According to HSE06, a missing C atom complexed with a missing Si atom in 4H-silicon carbide (4H polytype, charge 0, spin 1, on the hexagonal site of Si and the quasi-cubic site of C, about Cs symmetry, nucleus: Si with 4 C at 1.83 to 1.90 Å, 1.83 Å from the atom with the most spin) (remark: the ground state is unsure; the isotropic part lacks core polarization) has a ²⁹Si isotropic hf coupling (Axx + Ayy + Azz)/3 of 11.3 MHz and an axial component b of the ²⁹Si hyperfine tensor (A∥ = a + 2b) of -0.52 MHz.
According to r2SCAN on HSE06 geometries, Ti on a lattice site in Si (silicon) (charge -1, spin 1/2, about D2d symmetry, nucleus: Si with 4 Si at 2.34 to 2.36 Å, 3.87 Å from the atom with the most spin, mean of 4 alike) (remark: sensitive to the k-mesh; the isotropic part lacks core polarization) has a ²⁹Si isotropic hf coupling (Axx + Ayy + Azz)/3 of -0.02 MHz and an axial component b of the ²⁹Si hyperfine tensor (A∥ = a + 2b) of -0.09 MHz.
At the PBEsol on HSE06 geometries level, substitutional Ti on the Si site in Si2N2O (disilicon dinitride oxide) (Cmc21, No. 36) (charge -1, spin 1/2, about C1 symmetry, nucleus: Si with 1 O at 1.63 Å and 3 N at 1.67 to 1.74 Å, 3.23 Å from the atom with the most spin) (remark: the isotropic part lacks core polarization) shows a ²⁹Si isotropic hf coupling (Axx + Ayy + Azz)/3 of -47.2 MHz and an axial component b of the ²⁹Si hyperfine tensor (A∥ = a + 2b) of -1.60 MHz.
At the r2SCAN on HSE06 geometries level, substitutional P on the Si site complexed with a missing Si atom in alpha-quartz silica (charge 0, spin 1/2, about C1 symmetry, nucleus: Si with 4 O at 1.61 to 1.62 Å, 3.11 Å from the atom with the most spin) (remark: the isotropic part lacks core polarization) shows a ²⁹Si isotropic hf coupling (Axx + Ayy + Azz)/3 of 0.05 MHz and an axial component b of the ²⁹Si hyperfine tensor (A∥ = a + 2b) of -0.41 MHz.
At the HSE06 level, interstitial Ti in beta-silicon nitride (charge +1, spin 3/2, about S6 symmetry, nucleus: Si with 4 N at 1.72 to 1.76 Å, 3.47 Å from the atom with the most spin, mean of 6 alike) (remark: the isotropic part lacks core polarization) shows a ²⁹Si isotropic hf coupling (Axx + Ayy + Azz)/3 of -6.43 MHz and an axial component b of the ²⁹Si hyperfine tensor (A∥ = a + 2b) of -0.35 MHz.
According to HSE06, interstitial Fe in zinc-blende SiGe (F-43m, No. 216) (an ordered alloy, charge 0, spin 1, about Td symmetry, nucleus: Si with 4 Ge at 2.40 Å, 8.2 Å from the atom with the most spin, mean of 24 alike) (remark: the isotropic part lacks core polarization) has a ²⁹Si isotropic hf coupling (Axx + Ayy + Azz)/3 of 1.02 MHz and an axial component b of the ²⁹Si hyperfine tensor (A∥ = a + 2b) of -0.06 MHz.